C4 Nb1 Ta3 (P4/mmm, tetragonal)
functional: LDA+SOC
density of states N(E) averaged over approximately EF ± 0.2 eV: 0.312 states/eV per atom

hcp Zn, at 15 GPa
functional: r2SCAN
density of states N(E) averaged over approximately EF ± 0.2 eV: 0.156 states/eV per atom
average electron speed at the Fermi level: 15.33 10⁵ m/s
ħω_p (directional average): 9.670 eV
in-plane Drude plasma frequency: 8.438 eV
ωp ∥ c: 11.75 eV
ρ × λ (directional average): 8.873 10⁻¹⁶ Ω m²
observed: Zn (P63/mmc) at ambient pressure: plasma energy = 10 eV

AlB2-type TiB2 (P6/mmm)
functional: PBEsol
density of states N(E) averaged over approximately EF ± 0.2 eV: 0.130 states/eV per atom
ħω_p (directional average): 3.588 eV
in-plane Drude plasma frequency: 3.695 eV
ωp ∥ c: 3.365 eV
ρ × λ (directional average): 22.93 10⁻¹⁶ Ω m²
product of resistivity and electron mean free path in the ab plane: 21.07 10⁻¹⁶ Ω m²

L12 ZrIr3 (Pm-3m)
functional: vdW-DF2
density of states N(E) averaged over approximately EF ± 0.2 eV: 0.827 states/eV per atom
average electron speed at the Fermi level: 4.603 10⁵ m/s
polycrystalline shear modulus in the Voigt-Reuss-Hill approximation: 125.0 GPa
E_Hill: 315.4 GPa
elastic stiffness coefficient c11: 333.6 GPa
elastic stiffness coefficient c12: 164.2 GPa